Calculated properties

LC-ωPBE-D3(BJ)/SMD//B3LYP-D4 gives the reaction of HF with Si(OSiH3)3–OSiH3 (model compound for SiO2) that cleaves the Si–O linkage in aqueous solution (3 further explicit waters, etchant at 1 mol/L, associative path) (remark: this method missed its lab check; the change with temperature is unreliable) a common logarithm of the transition-state theory (TST) rate per bond per second in 1 molar etchant at 80 °C of 0.9.
PBE0-D3(BJ)/SMD//B3LYP-D4 gives the reaction of H2SO4 with Si(OH)2F–OSi(OH)3 (model compound for SiO2) that cleaves the Si–O linkage in aqueous solution (3 further explicit waters, etchant at 1 mol/L, its parts already together, associative path) (remark: this method missed its lab check; the change with temperature is unreliable) a lg(k/s⁻¹) per bond from Eyring theory at 80 °C and c(preassociated etchant) = 1 mol/L of 0.5 and a lg(k/s⁻¹) per bond from Eyring theory at 160 °C and c(preassociated etchant) = 1 mol/L of 0.7.
LC-ωPBE-D3(BJ)/SMD//B3LYP-D4 predicts that rupture of the Si–O bond of Si(OSiH3)3-OH (a molecular model of SiO2) on attack by acetic acid in water (3 further explicit waters, etchant at 1 mol/L, associative path) (remark: this method missed its lab check; the change with temperature is unreliable) has a common logarithm of the transition-state theory (TST) rate per bond per second in 1 molar etchant at 80 °C of 1.2.
r2SCAN-D4/SMD//B3LYP-D4 gives the aqueous cleavage of the Si-Si bond of Si(BH3⁻)(SiH3)(OH)-SiH3 (a cluster model of silicon with boron) by F⁻ (3 further explicit waters, etchant at 1 mol/L, direct path with no adduct) (remark: this method missed its lab check; the change with temperature is unreliable; continuum solvation is poor at so high a charge) a common logarithm of the transition-state theory (TST) rate per bond per second in 1 molar etchant at 80 °C of -1.4.
r2SCAN-D4/SMD//B3LYP-D4 predicts that Ge–Ge bond oxidation in GeH(OH)2-GeH3 (a germanium cluster model) by H2O2 in aqueous solution (3 further explicit waters, etchant at 1 mol/L, multistep oxidation) (remark: this method missed its lab check; the change with temperature is unreliable; a lower path may exist; ωB97M-V's barriers for Ge and SiGe are far above those from measured etch rates) has a common logarithm of the transition-state theory (TST) rate per bond per second in 1 molar etchant at 80 °C of -2.4.
PBE0-D3(BJ)/SMD//B3LYP-D4 gives the aqueous cleavage of the Si-Si bond of SiH(OH)-SiH2 in the ring SiH(OH)(SiH2)4 (a cluster model of amorphous silicon) by HF2⁻ (3 further explicit waters, etchant at 1 mol/L, associative path) (remark: this method missed its lab check; the change with temperature is unreliable) a common logarithm of the transition-state theory (TST) rate per bond per second in 1 molar etchant at 80 °C of 3.2.
PBE0-D3(BJ)/SMD//B3LYP-D4 predicts that the aqueous cleavage of the Si-O bond of Si(CH2Cl)(OH)2-OSiH3 (a cluster model of a low-k film or a silane's monolayer) by water (helped by H3PO4) (3 further explicit waters, etchant at 1 mol/L, associative path) (remark: this method missed its lab check; the change with temperature is unreliable) has a common logarithm of the transition-state theory (TST) rate per bond per second in 1 molar etchant at 80 °C of -1.6 and a common logarithm of the transition-state theory (TST) rate per bond per second in 1 molar etchant at 160 °C of -1.1.
PBE0-D3(BJ)/SMD//B3LYP-D4 predicts that the aqueous cleavage of the Ge-O bond of Ge(OH)3-OGe(OH)3 (a cluster model of GeO2) by HF2⁻ (3 further explicit waters, etchant at 1 mol/L, associative path) (remark: this method missed its lab check; the change with temperature is unreliable) has a common logarithm of the transition-state theory (TST) rate per bond per second in 1 molar etchant at 80 °C of 8.3.
PBE0-D3(BJ)/SMD//B3LYP-D4 gives F⁻-induced rupture of the Ge–Ge bond in the model SiGe cluster Ge(GeH3)(SiH3)(OH)-GeH3 in water (3 further explicit waters, etchant at 1 mol/L, direct path with no adduct) (remark: this method missed its lab check; the change with temperature is unreliable; ωB97M-V's barriers for Ge and SiGe are far above those from measured etch rates) a common logarithm of the transition-state theory (TST) rate per bond per second in 1 molar etchant at 80 °C of -8.1.
r2SCAN-D4/SMD//B3LYP-D4 gives the aqueous cleavage of the Si-O bond of Si(C(CH3)3)(OH)2-OSiH3 (a cluster model of a low-k film or a silane's monolayer) by F⁻ (3 further explicit waters, etchant at 1 mol/L, associative path) (remark: this method missed its lab check; the change with temperature is unreliable) a common logarithm of the transition-state theory (TST) rate per bond per second in 1 molar etchant at 80 °C of -0.4.
ωB97M-V/C-PCM//B3LYP-D4 predicts that Si–C bond cleavage by aqueous OH⁻ in the low-k organosilicate cluster model Si(OSiH3)(OH)2-CH3 (3 further explicit waters, etchant at 1 mol/L, associative path) (remark: this method missed its lab check; the change with temperature is unreliable; B3LYP-D4 and ωB97M-V disagree, so the saddle may be misplaced) has a common logarithm of the transition-state theory (TST) rate per bond per second in 1 molar etchant at 80 °C of -6.3.
r2SCAN-D4/SMD//B3LYP-D4 gives the reaction of HF with GeCl(OH)2–OGeH3 (model compound for GeO2) that cleaves the Ge–O linkage in aqueous solution (3 further explicit waters, etchant at 1 mol/L, associative path) (remark: this method missed its lab check; the change with temperature is unreliable) a common logarithm of the transition-state theory (TST) rate per bond per second in 1 molar etchant at 80 °C of 6.8.